Computed values

When the reaction cyclo[C(CHCH)CHCHCHCHCH]* → cyclo[C(CHC)CHCHCHCHCH]* + H* on Ru(0001) is calculated with optB88-vdW//rev-vdW-DF2 (remark: not checked against measurements), the ΔE_rxn (species adsorbed separately) is -0.21 eV.